Within r2SCAN ΔSCF on r2SCAN+rVV10 geometries, a surface Ge atom (bonded to O and 2 Ge, and to O of the adsorbate; 1.6 Å below the adsorbate-free surface's top heavy atom) beside reacted N2O (split into N2 (with no bond to the surface) and O (on Ge)) on (2×1)-reconstructed Ge(100) surface with one Ge–OH and one Ge–H per dimer, all Ge–OH on the same side of the row (adsorption density 0.78 nm⁻²) (remark: a 3p hole stands in for the 3d one; other products may be lower) is found to have a Ge 3d5/2 core ionization energy (relative to the vacuum level of the surface with no adsorbate, calibrated using one experimental peak) of 34.77 eV, a XPS chemical shift of Ge 3d5/2 from the substrate component of 0.93 eV, an initial-state contribution to the substrate-referenced germanium 3d5/2 binding-energy shift of 0.38 eV and a screening component of the substrate-referenced germanium 3d5/2 binding-energy shift of 0.55 eV.

Within PBEsol ΔSCF on r2SCAN+rVV10 geometries, a surface Ge atom (bonded to H and 2 Ge, and to Al of the adsorbate; 0.3 Å above the adsorbate-free surface's top heavy atom) beside reacted Al(NMe2)3 (inserted into a surface Ge-Si bond) on Si0.5Ge0.5(100)-(2×1), with one H on each dimer atom (coverage 0.82 per nm²) (remark: its lab check passed, but had no case like this; one random arrangement of the alloy; a 3p hole stands in for the 3d one; other products may be lower) is found to have a Ge 3d5/2 core ionization energy (relative to the vacuum level of the surface with no adsorbate, calibrated using one experimental peak) of 33.48 eV and a XPS chemical shift of Ge 3d5/2 from the substrate component of -0.21 eV.